Simulation summary

r2SCAN+U predicts that the (11-1) surface of Ag2ZnMnO4 (P2/m) (ending in O over O and Ag2ZnMn) has an atom-projected moment m of the Mn atoms closest to the surface of 2.65 Bohr magnetons.
r2SCAN+rVV10 predicts that the (0 0 1) surface plane of manganese tin selenide (MnSn5Se6) (C2/m) (terminated by half a plane of Sn over Se) has a scalar surface stress ½ Tr f (positive if tensile) of 0.3 N/m.
r2SCAN meta-GGA predicts that the (0001) surface plane of Laves phase U2Fe3Ge (P6_3/mmc) (terminated by 3 Fe over U) has a vacuum work function of 4.33 eV.
r2SCAN+rVV10 with HSE06 band edges gives a missing sulfur atom (v_S) in CdIn4As4S (R3m) (under the most favorable growth conditions for the defect) (remark: further charges may be stable) an E_form (E_F at midgap) of 1.22 eV.
r2SCAN meta-GGA gives the (100) surface of YNiSn (Pnma) (ending in Y over NiSn) a surface energy σ of 1.39 J/m^2.
HSE06 hybrid DFT predicts that the (1 1 1) surface plane of PrTeCl (P4/nmm) (terminated by Pr over Te, from the bulk band edges) (remark: 4f levels left out) has an E_vac − E_VBM of 4.70 eV.
r2SCAN meta-GGA predicts that Sb migration by the interstitial mechanism in In2O3 (Ia-3) (bixbyite, charge +3) (remark: In r2SCAN a form with the displaced host atom further from the guest, or the host further rearranged, lies up to 0.4 eV below the lowest compact form) has a ΔE_m for 3D migration of 1.33 eV.
r2SCAN meta-GGA predicts that the (1 1 0) surface plane of uranium technetium silicide (U4Tc7Si6) (Im-3m) (terminated by half a plane of Tc over 2 Si and, on the other side, terminated by half a plane of Tc over U2TcSi2) has a γ_avg of 2.20 J/m^2 and a mean surface stress (f_xx + f_yy)/2 (tension positive) of 1.1 N/m.
r2SCAN meta-GGA predicts that the (0 1 1) surface plane of CaCu2Al5 intermetallic (Immm) (terminated by half a plane of Ca over Al) has a surface energy σ of 1.32 J/m^2.
r2SCAN meta-GGA gives the (010) surface of KAuS5 (Ibam) (ending in S over 2 S and AuS2) an E_SS − E_V (filled surface states) of 0.13 eV and a scalar surface stress ½ Tr f (positive if tensile) of 0.1 N/m.
r2SCAN meta-GGA gives the (10-14) surface plane of CaZrO3 (calcium zirconate) (R-3) (terminated by O over 2 O) an outward displacement of the outermost O atoms relative to the slab centre of -0.12 Å.
r2SCAN with HSE06 band edges gives a nitrogen-for-oxygen substitution (N_O) in lanthanum magnesium nickel oxide (La2MgNiO6) (R-3) a (0/−) CTL above the VBM of 1.93 eV and a (0/−) CTL below the CBM of 0.74 eV.
r2SCAN meta-GGA predicts that the (110) surface of Ti3As (P42/n) (ending in Ti over Ti, TiAs, As, Ti and 2 Ti) has a vacuum work function of 3.29 eV.
r2SCAN meta-GGA gives Si_i migration in GaN (gallium nitride) (4+ charge state) (remark: In r2SCAN another form that isn't compact lies up to 0.1 eV below the one that the barrier counts from; this method missed its lab check) a hopping barrier within the (0 0 1) plane of 1.90 eV.
r2SCAN with HSE06 band edges predicts that a magnesium-for-aluminum substitution (Mg_Al) in monocalcium aluminate-II (Wyck. 4e, frac. coords [0.3, 0.1, 0.89]) has a no. of unpaired e⁻ (charge +1) of 0.00, a no. of unpaired e⁻ (charge 0) of 1 and a no. of unpaired e⁻ (charge -1) of 0.00.
r2SCAN+rVV10 with HSE06 band edges predicts that Cu vacancy in Cu2HgSiTe2Se2 (C2) (in the growth that favours it most) has an E_form (E_F at midgap) of 0.07 eV.